Calculated properties

HSE06 ΔSCF on r2SCAN+rVV10 geometries gives an F atom (bonded to Ge of the surface; F-surface Ge 1.76 Å) of reacted SF4 (split into F2S (on Ge) and 2 × F (on Ge)) on clean (100) surface of germanium with p(2×2) ordering of buckled dimers (0.78 nm⁻² coverage) (remark: not checked against measurements; other products may be lower) a F 1s binding energy shift with respect to the mean F bonded to S in the free SF4 molecule (4 atoms) of -5.15 eV.
rev-vdW-DF2 predicts that the CH2C(O)CHC(CH)O + O → CH2C(O)CHC(C)O + OH reaction with all species adsorbed on Rh(100) has a length of the breaking C-H bond in the transition state of 1.36 Å, a H–O distance in the transition state, forming bond of 1.31 Å, a magnitude of the imaginary frequency at the transition state in the rigid-slab approximation of 1608 cm-1, a net Bader charge on the adsorbate in the activated complex of -1.56 e and a ZPE difference between transition state and initial state of -0.11 eV.
r2SCAN+rVV10 predicts that the band of the bend of OH bonded to Si (the highest in wavenumber of 3 such; one mode per cell) at the reacting site before the step O-H* + SiMe2(NMe2)2 → O-SiMe(NMe2)2* + CH4 on amorphous SiO2 surface carrying 4.1 × 10¹⁴ OH/cm² (slab model with a cell area of 1.5 nm²) (remark: not checked against measurements; one small patch, and a learned potential made the glass) has an infrared band strength per cell for out-of-plane polarisation of 29 km/mol.
rev-vdW-DF2 with HSE06 band edges gives a Ru-for-Zn substitution in MgZn3Se4 (P-43m) (chemically ordered alloy, elemental reservoirs (Δμi = 0 for all species)) (remark: not checked against measurements) a formation energy with the Fermi level at midgap of 3.65 eV and a ground-state defect charge for EF − EV = Eg/2 of 1 e.
DFT (r2SCAN) gives missing N atom near the interface of a Si3N4 film on GaN(1-100) (0.5 Å into GaN from interface 2, local environment 3 Ga + 1 Si) (remark: one site in one model; includes a wider rearrangement of the stack; involves a charge at which the stack's own anions bond to each other; not converged with the cell's size; the same calculation in HSE06 missed its lab check) a trap energy ET − EV for the +3/+1 transition, with respect to the GaN valence band of 0.76 eV.
hybrid DFT (HSE06) predicts that V_Ga near the interface of SiO2 on the polar faces of GaN (interface 1: Ga-polar GaN(0001) against SiO2, site 0.6 Å into GaN with 3 N and 1 O neighbours) (remark: one site in one model) has a total spin moment in charge state -3 of 0.00 μB and a min. O-N distance across vacancy (charge state -3) of 2.82 Å.
one-shot HSE06 on r2SCAN+rVV10 orbitals and geometries predicts that a free-standing HfO2 slab (parent phase: antipolar orthorhombic Pbca, orientation: (211), cation layers: 5) (Miller indices referred to a 10.0 × 5.2 × 5.0 Å cell, 3 HF adsorbed per 89 Å² surface cell on each side) (remark: not checked against measurements; sensitive to the arrangement of H) has a change in ionization potential relative to the bare film (from the bulk VBM, averaged over both surfaces) of 0.44 eV.
hybrid DFT (HSE06) predicts that a Cr-for-Ga substitution in cubic gallium arsenide (-1 charge state, spin-2, near-Cs symmetry) has a total spin population on the As atoms of -0.06 electrons, a total spin population on the Cr atoms of 3.91 electrons and a total spin population on the Ga atoms of 0.15 electrons.
r2SCAN+rVV10 gives aniline adsorbed on AlN(10-10), with one NH2 on each top Al and one H on each top N (coverage 1.08 per nm², intact) a shortest N-H···N hydrogen bond length, from the adsorbate's H to the acceptor of 2.04 Å and a largest adsorption-induced change in N-H bond length of 0.015 Å.
PBE0-D3(BJ)/SMD//B3LYP-D4 predicts that the aqueous oxidation of the Si-H bond of SiF3-H by peracetic acid with HF (stepwise oxidation mechanism, with 3 additional explicit waters, etchant as a preformed complex at 1 M) (remark: this method missed its lab check) has a Gibbs energy change ΔG for forming the prereaction complex from the separated reactants at 25 °C of 20.3 kJ mol⁻¹, a ΔG_TS1 vs. isolated reactants (Si–O bond making plus 3 H transfers, T = 25 °C) of 28.1 kJ mol⁻¹, a relative Gibbs energy of intermediate 1 (adduct, 25 °C, separated reactants = 0) of 25.5 kJ mol⁻¹, a ΔG(TS2, Si–F formation + H transfer) vs. separated reactants at 25 °C of 46.5 kJ mol⁻¹, a Gibbs energy ΔG of the 2nd intermediate (addition complex) relative to the infinitely separated reactants at 25 °C of 40.8 kJ mol⁻¹ and a Gibbs energy of the third transition state relative to the separated reactants (H-O forms, Si-H breaks and O-O breaks, 25 °C) of 67.1 kJ/mol.
harmonic transition-state theory on rev-vdW-DF2 predicts that the splitting of surface-bound N2H4 into 2 surface-bound NH2 fragments on the (321) face of molybdenum already carrying 1.2 C6H6 per square nanometer (periodic surface cell of 1.67 square nanometres) (remark: this method missed its lab check on clean surfaces' barriers; no saddle was found on the path) has a log10 of the rate constant of the forward reaction in s⁻¹ at 200 °C of 12.3, a log10 of the rate constant of the forward reaction in s⁻¹ at 300 °C of 12.5, a log10 of the rate constant of the forward reaction in s⁻¹ at 400 °C of 12.7 and a log10 of the site-normalized backward rate constant in s⁻¹ at unit coverages, 300 °C of -19.2.
DD-r2SCAN predicts that a C-for-O substitution adjacent to an interstitial H atom in sapphire (alumina) (spin-polarized, total moment 0 μB at charge state +1 and 1 μB at charge state 0) has a donor level (+1/0) above Ev of 3.41 eV and a donor level (+1/0) below Ec of 6.74 eV.
rev-vdW-DF2 on r2SCAN+rVV10 geometries gives one He atom in a-Hf2Si2O5N2 (at one cell's bottleneck, in a ring of 2 Hf, 2 Si, 1 N and 3 O atoms, centred 1.87 Å from the nearest atom of the undisturbed glass, closest contact He to O 2.06 Å) (remark: not checked against measurements; a learned potential made the glass) a permeation energy barrier ΔE_perm (top of the easiest pathway through the glass, with the free gas as zero) of 1.39 eV and a diffusion energy barrier ΔE_diff (top of the easiest pathway through the glass, with the lowest-energy site as zero) of 1.44 eV.
r2SCAN+rVV10//rev-vdW-DF2 predicts that AlH2(CH3) adsorbed on Al-terminated D023-ZrAl3(110) (remark: the same calculation in rev-vdW-DF2 missed its lab check) has an adsorbate binding energy (negative = attractive) of -2.47 eV and a formation energy, ΔE_form, using solid Al, CH4 gas and H2 gas as references of -0.72 eV.
binary-encounter-Bethe (BEB) theory on G0W0 levels//ωB97X-D3(BJ) predicts that gaseous FeCpCl(CO)2 (name: dicarbonylchloro(cyclopentadienyl)iron) (remark: not checked against measurements) has an electron-impact total ionization cross section (TICS) at 70 eV of 24.0 Å², an electron-impact total ionization cross section (TICS) at 100 eV of 24.2 Å², an electron-impact total ionization cross section (TICS) at 200 eV of 20.3 Å², an electron-impact total ionization cross section (TICS) at 500 eV of 12.5 Å² and an electron-impact total ionization cross section (TICS) at 1000 eV of 7.73 Å².
hybrid DFT (HSE06) predicts that In on Si's site next to interstitial Ni in diamond cubic Si (Fd-3m) (net spin 1 μB at charge 0 and 0 μB at charge -1, in a metastable form at charge -1) has an acceptor level (0/-1) above Ev of 0.79 eV and an acceptor level (0/-1) below Ec of 0.35 eV.
hybrid DFT (HSE06) predicts that O_i in a-In-Ga-O (In:Ga = 1:5) (remark: a learned potential made the glass; not checked against measurements; a lower hop is often missed) has a standard deviation over sites of the lowest single-hop barrier (charge -2, the spare oxide ion moves on) of 0.29 eV.
DFT (r2SCAN) gives the C–vacancy pair moving on the O sublattice in alpha-quartz germanium dioxide (P3_121) (path: the lowest for long-range travel, charge 0) (remark: a rival form or path lies close; the supercell may bias an open shell's anisotropy; not checked against measurements) a lowest principal value of the elastic dipole difference, saddle point minus orientation-averaged ground state (positive = expansive) of 0.3 eV, an intermediate principal component of the activation elastic dipole, saddle point minus orientation-averaged ground state (positive if it expands the crystal) of 1.6 eV and a largest principal value of the saddle-point elastic dipole tensor relative to the orientationally averaged ground-state dipole tensor (positive for lattice expansion) of 8.3 eV.
rev-vdW-DF2 predicts that the band of the antisymmetric Ru-C stretch of CH2 bonded to three Ru (the lower in wavenumber of 2 such; one mode per cell) at the reacting site after the step Me* → CH2* + H* (earlier: Me is adsorbed alone) on bare (0001)-oriented Ru (slab model with a cell area of 1.0 nm²) (remark: not checked against measurements; the product may have lower forms) has an infrared band strength per cell for out-of-plane polarisation of 0.2 km/mol.
DFT (r2SCAN) predicts that an O atom (bonded to 1 In, 1 Ga and 2 Zn; 2.95 Å from the defect) at an O vacancy holding two H (charge +2; as one H on metal and a hydroxyl; the missing O was bonded to 1 Ga and 3 Zn; nearest metals Ga at 1.6 Å, Zn at 2.1 Å, Zn at 2.1 Å, Zn at 2.6 Å and In at 3.4 Å) in a-In–Ga–Zn–O with cation ratio In:Ga:Zn = 1:3:6 (remark: not checked against measurements; a learned potential made the glass; without the cell's charged background, about 0.2 eV higher per unit of positive charge; with the core hole its sign may differ) has an O 1s binding energy shift without final-state effects, relative to the O average in the defect-free film of -0.11 eV and a ΔEB(O 1s, initial state) with respect to the same site in the defect-free cell of -0.10 eV.
rev-vdW-DF2 gives AlH(CH3)2 adsorbed on the Al/Ru-terminated RuAl(110) surface (remark: this method missed its lab check on binding energies; some starts fell apart, so it may be short-lived) a harmonic Gibbs free energy of adsorption at 10 Pa and 200 °C of -1.46 eV, a harmonic Gibbs free energy of adsorption at 10 Pa and 300 °C of -1.19 eV and a harmonic Gibbs free energy of adsorption at 10 Pa and 400 °C of -0.92 eV.
rev-vdW-DF2 with HSE06 band edges predicts that a Sr-for-Mo substitution in 3R-molybdenum disulfide (R3m) (chemical potentials referenced to the elemental phases) (remark: not checked against measurements) has a formation energy with the Fermi level at midgap of 3.76 eV and a ground-state defect charge for EF − EV = Eg/2 of -2 e.
HSE06 on r2SCAN geometries gives a Ga atom (bonded to 4 O; 3.96 Å from the defect) at an O vacancy (charge +2; the missing O was bonded to 1 In and 2 Ga; nearest metals Ga at 2.4 Å, In at 2.5 Å, Ga at 2.5 Å, Zn at 2.9 Å and Zn at 3.3 Å) in a-In–Ga–Zn–O with cation ratio In:Ga:Zn = 1:3:2 (remark: such values missed their lab check; a learned potential made the glass; the sign means little, as η is near 1) a ⁷¹Ga NMR quadrupolar coupling parameter C_Q of -20.8 MHz.
rev-vdW-DF2 gives an interstitial N atom beneath the tetragonal WSi2(112) surface with Si termination (N coverage 9.7 atoms/nm² (8 per cell), most weakly bound atom at its most stable site 2.15–4.3 Å below the surface, the rest staying adsorbed) (remark: this method missed its lab check on pure metals; the layer reconstructs the surface, and other reconstructions may be lower; reference state: metastable, as a structure with one of the layer's atoms under the surface lies lower) a ΔE vs. N(ads) of 2.45 eV.